Calculated properties

Compound; Symmetry; Case; Theory; Result
MgCd4O5; No. 87; +2% biaxial strain parallel to (100); GGA-PBEsol; lowest ω_opt(Γ) (< 0 if imaginary) -51.55 1/cm
RaCu2Cl6; Immm; -; PET-MAD-S 1.6 (machine-learned potential); lowest ω_opt(Γ) (< 0 if imaginary) -28.09 1/cm
Rb2KTlI4; No. 10; uniaxial strain ε = +1.2% along [100]; GGA-PBEsol; "lowest ω_opt(Γ) (< 0 if imaginary) 22.09 1/cm; average ε_∞ 3.459; directionally averaged long-wavelength refractive index 1.860"
AuCOBr; No. 59; -; rVV10; lowest ω_opt(Γ) (< 0 if imaginary) 22.12 1/cm
Ca3Pb6BiSb2; No. 12; -; r2SCAN meta-GGA; lowest ω_opt(Γ) (< 0 if imaginary) 16.88 1/cm
SrCu2SiS3Se; No. 1; +0.8% biaxial strain parallel to (001); r2SCAN meta-GGA; "lowest ω_opt(Γ) (< 0 if imaginary) 47.53 1/cm; average ε_∞ 5.960; directionally averaged long-wavelength refractive index 2.441"
trigonal GST-147; -; uniaxial strain ε = +1.5% along [11-20]; DFT-LDA; lowest ω_opt(Γ) (< 0 if imaginary) 19.90 1/cm
AlInSi2S6; No. 8; [100] axis strained by +2.4%, remaining dimensions unchanged; r2SCAN+D3(BJ); lowest ω_opt(Γ) (< 0 if imaginary) 66.19 1/cm
CdHg3Te4; No. 121; -; BEEF-vdW; lowest ω_opt(Γ) (< 0 if imaginary) 14.74 1/cm
ruthenium diboride; No. 59; +1% (100) biaxial strain, out-of-plane dimension fixed; MACE-MPA-0 (machine-learned potential); lowest ω_opt(Γ) (< 0 if imaginary) 138.9 1/cm
Ag2Al2STeSe2; C2; +0.5% biaxial strain in the (001) plane; r2SCAN meta-GGA; "lowest ω_opt(Γ) (< 0 if imaginary) 29.31 1/cm; average ε_∞ 6.289; directionally averaged long-wavelength refractive index 2.508"
Nb2AgC; No. 194; -; HSE06 hybrid DFT; lowest ω_opt(Γ) (< 0 if imaginary) 34.67 1/cm
MgPd5; No. 65; +2.4% (001) biaxial strain, out-of-plane dimension fixed; r2SCAN meta-GGA; lowest ω_opt(Γ) (< 0 if imaginary) 105.1 1/cm
Hg5S2SeTe2; No. 12; -; PET-OMat-S (machine-learned potential); lowest ω_opt(Γ) (< 0 if imaginary) -59.25 1/cm
Sr4AsI5; No. 12; -; PET-OMat-S (machine-learned potential); lowest ω_opt(Γ) (< 0 if imaginary) 27.42 1/cm
Cd7S2Se2Te3; R3m; -; r2SCAN meta-GGA; "lowest ω_opt(Γ) (< 0 if imaginary) 17.11 1/cm; mean κ_lat (T = 300 K) 3.452 W/(m·K); phonon thermal conductivity perpendicular to the c-axis at room temperature 3.533 W/(m·K); lattice thermal conductivity κ_L along c at room temperature 3.290 W/(m·K); Tr(κ_L)/3 at room temperature with zero isotopic mass variance 3.502 W/(m·K)"